First-principles data

[harmonic transition-state theory on RPBE//rev-vdW-DF2] the reaction CH3CH2NHCH3* → CH3CHNHCH3* + H* on Ru(10-15): decadic logarithm of the forward rate coefficient in s⁻¹ at 200 °C = 8.3, decadic logarithm of the forward rate coefficient in s⁻¹ at 300 °C = 9.1, decadic logarithm of the forward rate coefficient in s⁻¹ at 400 °C = 9.6, log10 of the backward rate constant in site⁻¹ s⁻¹ at 300 °C and unit coverages = 4.6, log10 of the reactive sticking coefficient at 300 °C = -3.1
[harmonic transition-state theory on rev-vdW-DF2] the reaction CCHCHCHCCHC* → CHCCHCHCHC* + C* on Ir(111) (remark: this method missed its lab check on barriers): decadic logarithm of the forward rate coefficient in s⁻¹ at 200 °C = -4.7, decadic logarithm of the forward rate coefficient in s⁻¹ at 300 °C = -1.4, decadic logarithm of the forward rate coefficient in s⁻¹ at 400 °C = 0.9, log10 of the backward rate constant in site⁻¹ s⁻¹ at 300 °C and unit coverages = -0.7
[harmonic transition-state theory on RPBE//rev-vdW-DF2] bond scission of adsorbed CHNH that gives CH* and NH* on Si-terminated C54-type TiSi2(111) (remark: the surface itself rearranges): decadic logarithm of the forward rate coefficient in s⁻¹ at 200 °C = 1.9, decadic logarithm of the forward rate coefficient in s⁻¹ at 300 °C = 3.9, decadic logarithm of the forward rate coefficient in s⁻¹ at 400 °C = 5.3, log10 of the backward rate constant in site⁻¹ s⁻¹ at 300 °C and unit coverages = 1.1
[harmonic transition-state theory on rev-vdW-DF2] formation of cyclo[C(CH3)(SiCl)CHCHCHCH]* and Cl* from cyclo[C(CH3)(SiCl2)CHCHCHCH]* on the Si termination of PtSi(011) (lattice constants b < a < c) (remark: this method missed its lab check on barriers): decadic logarithm of the forward rate coefficient in s⁻¹ at 200 °C = 7.9, decadic logarithm of the forward rate coefficient in s⁻¹ at 300 °C = 8.8, decadic logarithm of the forward rate coefficient in s⁻¹ at 400 °C = 9.5
[harmonic transition-state theory on r2SCAN+rVV10//rev-vdW-DF2] splitting of SiF3N(CH3)2* into N(CH3)2* and SiF3* on the tetragonal MoSi2(112) surface with silicon as the outermost layer (remark: the same calculation in rev-vdW-DF2 missed its lab check on barriers): decadic logarithm of the forward rate coefficient in s⁻¹ at 200 °C = 4.5, decadic logarithm of the forward rate coefficient in s⁻¹ at 300 °C = 5.8, decadic logarithm of the forward rate coefficient in s⁻¹ at 400 °C = 6.7, log10 of the backward rate constant in site⁻¹ s⁻¹ at 300 °C and unit coverages = -0.5, log10 of the reactive sticking coefficient at 300 °C = -4.3
[harmonic transition-state theory on RPBE//rev-vdW-DF2] H2O* → OH* + H* on Cp-precovered Mo(110) (2.3 Cp/nm²), A = 1.75 nm²: decadic logarithm of the forward rate coefficient in s⁻¹ at 200 °C = 9.7, decadic logarithm of the forward rate coefficient in s⁻¹ at 300 °C = 10.2, decadic logarithm of the forward rate coefficient in s⁻¹ at 400 °C = 10.6, log10 of the backward rate constant in site⁻¹ s⁻¹ at 300 °C and unit coverages = 0.3
[harmonic transition-state theory on optB88-vdW//rev-vdW-DF2] the reaction CH2CHCHCH* → CHCHCHCH* + H* on N/Ti-terminated TiN(100) (remark: the same calculation in rev-vdW-DF2 missed its lab check on barriers): decadic logarithm of the forward rate coefficient in s⁻¹ at 200 °C = -2.0, decadic logarithm of the forward rate coefficient in s⁻¹ at 300 °C = 0.5, decadic logarithm of the forward rate coefficient in s⁻¹ at 400 °C = 2.3, log10 of the backward rate constant in site⁻¹ s⁻¹ at 300 °C and unit coverages = 8.0
[harmonic transition-state theory on rev-vdW-DF2] the reaction Me-amd* + CH3CH2OH* → HMe-amd* + CH3CH2O* on Rh(111), HMe-amd: N,N'-dimethylacetamidine, Me-amd: N,N'-dimethylacetamidinate (remark: this method missed its lab check on barriers): log10 of the forward rate coefficient in s⁻¹ per surface site at 200 °C, for unit coverages of the reactants = 9.8, log10 of the forward rate coefficient in s⁻¹ per surface site at 300 °C, for unit coverages of the reactants = 9.9, log10 of the forward rate coefficient in s⁻¹ per surface site at 400 °C, for unit coverages of the reactants = 9.9, log10 of the backward rate constant in site⁻¹ s⁻¹ at 300 °C and unit coverages = 10.6
[harmonic transition-state theory on optB88-vdW//rev-vdW-DF2] splitting of chemisorbed CH2NH2 into adsorbed CH2NH and a hydrogen adatom on Si-terminated NbSi2(10-12) (remark: the same calculation in rev-vdW-DF2 missed its lab check on barriers): decadic logarithm of the forward rate coefficient in s⁻¹ at 200 °C = 1.7, decadic logarithm of the forward rate coefficient in s⁻¹ at 300 °C = 3.7, decadic logarithm of the forward rate coefficient in s⁻¹ at 400 °C = 5.1, log10 of the backward rate constant in site⁻¹ s⁻¹ at 300 °C and unit coverages = 2.2
[harmonic transition-state theory on RPBE//rev-vdW-DF2] bond scission in Mo(HBr)NBr* to give MoNBr* and HBr* on a β-Mo2N(001) slab terminated by Mo and N atoms: decadic logarithm of the forward rate coefficient in s⁻¹ at 200 °C = 8.5, decadic logarithm of the forward rate coefficient in s⁻¹ at 300 °C = 9.2, decadic logarithm of the forward rate coefficient in s⁻¹ at 400 °C = 9.7, log10 of the backward rate constant in site⁻¹ s⁻¹ at 300 °C and unit coverages = 6.8